- CH3CHCHC adsorbate on the Ni/Si-terminated NiSi(111) facet: optB88-vdW//rev-vdW-DF2 (remark: the same calculation in rev-vdW-DF2 missed its lab check) formation energy (against CH4(g) and H2(g)) 3.61 eV
- nickel disilicide(335) slab, CaF2 type, unreconstructed, vicinal of (111), intact Si-Ni-Si terrace layer, 2nd lowest-energy edge (PBEsol, midpoint μ), min. CN = 5 at Si, ΔN_Si = +1 per period vs. bulk + terraces: GGA-PBEsol (remark: not checked against measurements) surface energy (chemical potentials midway between the pure elements' limits) 1.50 J/m²